Within PBEsol+D3(BJ), the (11-20) surface of Sr3NBi (P63/mmc) (14.5 Å film) (remark: doubtful: it includes the strain energy of another functional's geometry) is found to have a surface energy σ of 1.03 J m⁻². A (100) slab of intermetallic Ag4Al5 (I4/mmm) (thickness t = 4.3 Å) was studied in GGA-PBEsol, where its surface energy σ equals 1.06 J m⁻². A (100) slab of Sr2Pd4As3 (strontium palladium arsenide) (I-4m2) (thickness t = 4.3 Å) was studied in SCAN+rVV10 (remark: doubtful: it includes the strain energy of another functional's geometry), where its surface energy σ equals 1.20 J m⁻². A (11-20) slab of Cs2LiIrBr6 (cesium lithium iridium bromide) (P-3m1) (thickness t = 11.2 Å) was studied in DFT-LDA (remark: doubtful: it includes the strain energy of another functional's geometry), where its surface energy σ equals 0.19 J m⁻². The (100) surface of Ca6GaAl (I4/mmm) (10.5 Å film) was studied in GGA-PBEsol, where its surface energy σ equals 0.60 J m⁻². Within HSE12, a (110) slab of germanium ditelluride (GeTe2) (I-42d) (thickness t = 8.3 Å) (remark: doubtful: it includes the strain energy of another functional's geometry) is found to have a surface energy σ of 0.46 J m⁻². Within SevenNet-l3i5 (machine-learned potential), the (001) surface of Cs2CaF4 (I4/mmm) (22.1 Å film) is found to have a surface energy σ of 0.14 J m⁻². Within GAM, a (11-20) slab of TiTaZnC (titanium tantalum zinc carbide) (R3m) (thickness t = 4.6 Å) (remark: doubtful: it includes the strain energy of another functional's geometry) is found to have a surface energy σ of 2.57 J m⁻². A (010) slab of ordered AlP0.8As0.2 (Cm) (thickness t = 7.8 Å) was studied in MACE-MPA-0 (machine-learned potential), where its surface energy σ equals 0.79 J m⁻². A (010) slab of intermetallic IrNi5 (Amm2) (thickness t = 5.1 Å) was studied in GGA-PBEsol, where its surface energy σ equals 2.78 J m⁻². A (11-20) slab of Ga4BAs4Sb (R3m) (thickness t = 5.9 Å) was studied in HISS (remark: doubtful: it includes the strain energy of another functional's geometry), where its surface energy σ equals 0.54 J m⁻². A (001) slab of SrRhAs (strontium rhodium arsenide) (P2_13) (thickness t = 13.0 Å) was studied in r²SCAN, where its surface energy σ equals 1.07 J m⁻². A (010) slab of Tl2Cu2HfSe4 (thallium copper hafnium selenide) (C2/m) (thickness t = 5.8 Å) was studied in GGA-PBEsol, where its surface energy σ equals 0.48 J m⁻². Within r2SCAN+D3(BJ)-ATM, a (11-20) slab of VMoN2 (vanadium molybdenum nitride) (P-6m2) (thickness t = 8.4 Å) is found to have a surface energy σ of 3.03 J m⁻². Within PET-OMAD-S (machine-learned potential), a (110) slab of CaIrB (calcium iridium boride) (C2/m) (thickness t = 10.9 Å) is found to have a surface energy σ of 1.24 J m⁻². Within vdW-DF3-opt2, a (110) slab of intermetallic Sc2PdAg (P4/mmm) (thickness t = 14.1 Å) (remark: doubtful: it includes the strain energy of another functional's geometry) is found to have a surface energy σ of 1.33 J m⁻². Within r²SCAN, a (100) slab of AuSn5Sb4 (gold tin antimonide) (I4/mmm) (thickness t = 4.2 Å) is found to have a surface energy σ of 0.30 J m⁻². Within HSEsol, a (110) slab of intermetallic RhNi3Al4 (P4/mmm) (thickness t = 6.1 Å) (remark: doubtful: it includes the strain energy of another functional's geometry) is found to have a surface energy σ of 2.01 J m⁻². The (0001) surface of YbAl2Ge2 (P-3m1) (13.5 Å film) was studied in GGA-PBEsol, where its surface energy σ equals 0.98 J m⁻². A (010) slab of chromium(III) oxide (Cr2O3) (Immm) (thickness t = 5.8 Å) was studied in GGA-PBEsol (remark: not the ground state), where its surface energy σ equals 1.24 J m⁻². Within r²SCAN, a (11-20) slab of CaPtP (calcium platinum phosphide) (P6_3/mmc) (thickness t = 4.0 Å) is found to have a surface energy σ of 1.18 J m⁻². Within CHGNet 0.3.0 (machine-learned potential), a (001) slab of aluminum (Al) (P4_132) (thickness t = 6.9 Å) is found to have a surface energy σ of 0.51 J m⁻². In the lab, Al (Fm-3m) shows a mean surface energy of 1.08 J/m² (solid at melting point). Within GGA-PBEsol, a (100) slab of intermetallic TaCo4Ga3 (I4/mmm) (thickness t = 6.1 Å) is found to have a surface energy σ of 1.91 J m⁻². Within HISS, a (010) slab of Pb4SnSSe4 (C2/m) (thickness t = 6.4 Å) (remark: doubtful: it includes the strain energy of another functional's geometry) is found to have a surface energy σ of 0.55 J m⁻². A (10-10) slab of Y6GaSb2 (yttrium gallium antimonide) (P-62m) (thickness t = 21.2 Å) was studied in r²SCAN, where its surface energy σ equals 0.87 J m⁻². A (11-20) slab of intermetallic Ti4GaSn (P-6m2) (thickness t = 9.2 Å) was studied in r²SCAN, where its surface energy σ equals 1.64 J m⁻². A (10-10) slab of intermetallic Ti2Pt3Cu3 (R32) (thickness t = 6.1 Å) was studied in PET-OMat-S (machine-learned potential), where its surface energy σ equals 1.75 J m⁻². Within MACE-MPA-0 (machine-learned potential), a (010) slab of intermetallic CaMg5Ag2 (Immm) (thickness t = 8.7 Å) is found to have a surface energy σ of 0.66 J m⁻². A (110) slab of intermetallic Ti3Al7 (C2/m) (thickness t = 15.0 Å) was studied in DFT-LDA (remark: doubtful: it includes the strain energy of another functional's geometry), where its surface energy σ equals 1.96 J m⁻². Within GGA-PBEsol, a (100) slab of SrPdRuGe2 (strontium palladium ruthenium germanide) (I-4m2) (thickness t = 8.4 Å) is found to have a surface energy σ of 1.39 J m⁻². A (100) slab of intermetallic Ti5AlPb2 (I4/mcm) (thickness t = 10.6 Å) was studied in PET-MAD-S 1.6 (machine-learned potential), where its surface energy σ equals 1.59 J m⁻². Within r2SCAN+SOC, a (100) slab of BaIr2BAs (I4mm) (thickness t = 9.9 Å) (remark: doubtful: it includes the strain energy of another functional's geometry) is found to have a surface energy σ of 1.24 J m⁻².